{"formula": "(110)-oriented cubic MnAu2Zn surface", "sg": "Fm-3m, No. 225", "case": "8.9-Å-thick slab", "xc": "DFT (PBEsol)", "density of electronic states g(E) within roughly 0.2 eV on either side of the Fermi level [states/eV per atom]": 0.476, "max. atomic spin moment m_s [μB]": 4.107}
{"formula": "(001)-oriented orthorhombic HfMoGe surface", "sg": "Pnma, No. 62", "case": "8.3-Å-thick slab", "xc": "optB86b-vdW", "density of electronic states g(E) within roughly 0.2 eV on either side of the Fermi level [states/eV per atom]": 0.612}
{"formula": "Mg2Zn2Al", "case": "(100) surface slab, around 13 Å in thickness, indices relative to the ordered structure's axes", "xc": "mBEEF", "density of electronic states g(E) within roughly 0.2 eV on either side of the Fermi level [states/eV per atom]": 0.428}
{"formula": "monoclinic Ti3Pd7", "sg": "C2/m, No. 12", "xc": "hybrid DFT (HSE06)", "density of electronic states g(E) within roughly 0.2 eV on either side of the Fermi level [states/eV per atom]": 0.454}
{"formula": "(100)-oriented monoclinic Ag4Cu surface", "sg": "C2/m, No. 12", "case": "9.4-Å-thick slab", "xc": "BEEF-vdW", "density of electronic states g(E) within roughly 0.2 eV on either side of the Fermi level [states/eV per atom]": 0.275}
{"formula": "Hf4Ru3Ir", "sg": "I4/mmm", "xc": "HISS", "density of electronic states g(E) within roughly 0.2 eV on either side of the Fermi level [states/eV per atom]": 0.361}
{"formula": "(001)-oriented tetragonal NbNi2 surface", "sg": "I4/mmm, No. 139", "case": "15.6-Å-thick slab", "xc": "HSEsol", "density of electronic states g(E) within roughly 0.2 eV on either side of the Fermi level [states/eV per atom]": 0.370}
{"formula": "Sc3AgAl3Ge2", "sg": "P-62m", "case": "(10-10) surface, 17.5 Å film", "xc": "BLYP", "density of electronic states g(E) within roughly 0.2 eV on either side of the Fermi level [states/eV per atom]": 0.545}